Calculated properties

Crystal, Space group, Case, measured, Theory, Remark, E_f [eV atom⁻¹]
B4N3P, P3m1, -, -, PBEsol, -, -0.73
SnGe3, R3m, -, -, PBE, doubtful: it includes the strain energy of another functional's geometry, 0.05
grossite (Al4CaO7), -, -, formation enthalpy = -3994 kJ/mol (298 K), MACE-MPA-0+D3(BJ) (machine-learned potential), -, -3.26
AlBNP, P3m1, -, -, PBE, -, -0.76
YInScAlN4, Cm, -, -, PBEsol, -, -1.12
Tl2Cs2Cl3F3, R3m, -, -, PET-MAD-S 1.6+D3(BJ) (machine-learned potential), -, -2.06
Al2Ga4PN5, C2, -, -, PET-OMAD-S+D3(BJ) (machine-learned potential), -, -0.72
MoNbW2Ti4Si8, Amm2, -, -, PET-OMAD-S (machine-learned potential), -, -0.43
α-Pb3SO6, -, -, formation enthalpy = -334.4 kcal/mol (298 K), MACE-MPA-0 (machine-learned potential), doubtful: it includes the strain energy of another functional's geometry, -1.49
MoSeTe, R3m, -, -, LDA, doubtful: it includes the strain energy of another functional's geometry, -0.49
SiSn, Imm2, -, -, revPBE+D3(BJ), doubtful: it includes the strain energy of another functional's geometry, 0.19
Hf3Nb2C5, R-3m, -, -, PET-OMAD-S (machine-learned potential), -, -0.90
SiGeN2O, P21, -, -, LDA, -, -1.44
BiSbOS2, -, ultrathin sheet, -, SCAN, doubtful: it includes the strain energy of another functional's geometry, -0.57
NbTaS2Se2, Cm, "ultrathin sheet, layer number N = 1", -, PBE+D3(BJ), -, -0.88
TiZr2HfS8, -, ultrathin sheet, -, r2SCAN, -, -1.71
CdSn5O6, Pmm2, "sheet, 1 layer", -, r2SCAN, doubtful: it includes the strain energy of another functional's geometry, -1.23
Ga3InSb4, P-43m, -, -, PET-OMat-S+D3(BJ) (machine-learned potential), -, -0.06
SnRbCsI6, F-43m, -, -, PET-MAD-S 1.6 (machine-learned potential), -, -1.21
CoAuIn4, R-3m, -, -, MACE-MPA-0 (machine-learned potential), -, -0.11
C54 TiGe2, Fddd, -, -, optB88-vdW, doubtful: it includes the strain energy of another functional's geometry, -0.33
BiAgCs2, Cmcm, -, -, PBE+D3(BJ), -, -0.36
Ag2BaS2, P-3m1, -, -, r2SCAN+D4, doubtful: it includes the strain energy of another functional's geometry, -1.05
SnCuO2, P4mm, "ultrathin sheet, layer number N = 1", -, PBE+D3(BJ), -, -0.70